First-principles data

compound, theory, result
"trigonal Sc2C(0001) on top of rhombohedral CuInO2(11-20), coincidence cell 2", r2SCAN+rVV10, minimum interfacial distance 2.02 angstrom; interface dipole barrier 0.546 eV
α-Ti3SiC2(0001) on top of cubic AlAs(111)A, r2SCAN+rVV10, minimum interfacial distance 2.54 angstrom; interface dipole barrier 1.00 eV
orthorhombic ZrGe2(001) on top of monoclinic CaGa4O7(110), r2SCAN+rVV10, minimum interfacial distance 2.02 angstrom; interface dipole barrier 0.314 eV
cubic ScPt3(100) on top of trigonal CaZn2P2(10-11), r2SCAN+rVV10, minimum interfacial distance 2.46 angstrom; interface dipole barrier 1.48 eV
monoclinic NbAs2(001) on top of cubic GeTe(110), r2SCAN+rVV10, minimum interfacial distance 2.53 angstrom; interface dipole barrier -0.486 eV
cubic TiN(100) on top of hexagonal MoSe2(0001), r2SCAN+rVV10, minimum interfacial distance 2.89 angstrom; interface dipole barrier -1.55 eV
body-centered cubic Nb(110) on top of monoclinic NdCuS2(001), r2SCAN+rVV10, minimum interfacial distance 2.47 angstrom; interface dipole barrier 0.0323 eV
Fm-3m Ag(111) on Pm-3m TlCl(110), r2SCAN+rVV10, minimum interfacial distance 2.70 angstrom; interface dipole barrier 0.485 eV
P21/m ZrTe3(10-1) on R-3m Bi2Te3(0001), r2SCAN+rVV10, minimum interfacial distance 3.53 angstrom; interface dipole barrier 0.0624 eV
hexagonal BaNiO3(10-10) on top of trigonal SiO2(10-10), r2SCAN+rVV10, minimum interfacial distance 1.69 angstrom
CsCl-type HoRh(110) on top of trigonal SiO2(01-11), r2SCAN+rVV10, minimum interfacial distance 2.28 angstrom
ε-Ni3N(10-11) on top of hexagonal MoSe2(0001), r2SCAN+rVV10, minimum interfacial distance 2.15 angstrom; interface dipole barrier -0.0386 eV
face-centered cubic Ag(110) on top of rhombohedral LaSb5O12(10-14), r2SCAN+rVV10, minimum interfacial distance 2.27 angstrom; interface dipole barrier -0.888 eV
hexagonal YB2(11-20) on top of cubic MgAl2O4(110), r2SCAN+rVV10, minimum interfacial distance 1.49 angstrom; interface dipole barrier -0.275 eV
cubic NdSe(100) on top of rhombohedral SrNiF6(11-20), r2SCAN+rVV10, minimum interfacial distance 2.22 angstrom; interface dipole barrier -5.01 eV
face-centered cubic Ag(100) on top of thortveitite-type In2Si2O7(110), r2SCAN+rVV10, minimum interfacial distance 2.34 angstrom; interface dipole barrier -0.744 eV